Calculated properties

(001)-oriented rock-salt magnesium selenide surface (No. 225), 16.3 Å slab; rSCAN; theoretical energy band gap: 2.47 eV; vs measured: bulk MgSe (zinc blende, F-43m): band gap 4.05 eV (300 K)
Fe-Pt-Ni compound FePtNi (No. 156), (11-20) surface, 5.3 Å slab; GGA-PBEsol; net magnetic moment μ: 1.31 Bohr magnetons per atom
In₃Al₃P₃SbAs₂ (No. 6); GGA-PBE; polycrystalline longitudinal sound velocity: 4.887 km/s; shear sound speed (polycrystalline): 2.753 km/s; θD^el: 308.8 K
WGeSi (No. 38), point defect Si_Ge⁰ (next to 2 Ge, 3 Si and 5 W), 24-atom cell, chemical potentials of the pure elements; GGA-PBEsol; formation energy: -0.59 eV
(100)-oriented ordered Ta₀.₅Nb₀.₅Sb surface (No. 44), 3.7 Å slab; LDA; theoretical energy band gap: 0.00 eV
VCrO₂Cl₂ (No. 25); LDA+U; bulk modulus B: 53 GPa
calcium zinc bismuth fluoride (CaZnBiF) (No. 129), point defect Ca_Zn⁰, 32-atom cell, chemical potentials of the pure elements; r²SCAN; formation energy: -0.83 eV
Y₄C₄I₃Br, isolated sheet; GGA-PBE; mean nearest-neighbour (NN) spacing: 2.240 Å; thickness d from the bottommost to the topmost atom: 7.029 Å; unit cell dimension a: 3.879 Å; length of lattice vector b: 7.236 Å; average distance between Br and its 3 nearest neighbours: 2.962 Å; average distance between I and its 3 nearest neighbours: 3.149 Å
In, (001) film, about 13 Å thick, with Mo for the outermost In; GGA-PBE; net magnetic moment μ: 0.47 Bohr magnetons per atom
ordered Ga₀.₅Al₀.₅N (No. 156), point defect v_Ga⁰, 36-atom cell, chemical potentials of the pure elements; r²SCAN (remark: doubtful: it includes the strain energy of another functional's geometry); formation energy: 7.53 eV
PbSnSb2 (R3m), (11-20) surface, 4.1 Å film; GGA-PBE; vacuum work function: 3.84 eV
(110)-oriented CsCl-type cobalt aluminide surface, 8.0 Å slab; r²SCAN; density of electronic states g(E) within roughly 0.2 eV on either side of the Fermi level: 0.605 states/eV per atom